DFT results

ordered ZnSn0.5Si0.5P2 (space group I-4) was studied in PBEsol, where its static refractive index n(0) averaged over directions equals 3.401.

Within PBEsol, PbCaS2 (space group R-3m) is found to have a static refractive index n(0) averaged over directions of 2.778.

CaPdSb2O6 (space group R3) was studied in r2SCAN, where its static refractive index n(0) averaged over directions equals 2.303.

Within PBEsol, CsLiZnTe2 (space group I-4m2) is found to have a static refractive index n(0) averaged over directions of 2.510.

Within PBEsol, NaLaTe2 (space group R-3m) is found to have a static refractive index n(0) averaged over directions of 2.724 and a n_e − n_o of -0.336.

B3PAsSb (space group P3m1) was studied in PBEsol, where its static refractive index n(0) averaged over directions equals 3.214.

Within PBEsol, KNbO2 (space group R3m) is found to have a static refractive index n(0) averaged over directions of 2.860.

LiAlSiO4 (space group I-4) was studied in PBEsol, where its static refractive index n(0) averaged over directions equals 1.615 and its n_e − n_o equals 0.025. As measured, LiAlSiO4 (eucryptite) has a size of the birefringence of 0.014 (at 589 nm). As measured, LiAlSiO4 (α-eucryptite) has a refractive index of 1.572 (single crystal, at 589 nm, single value).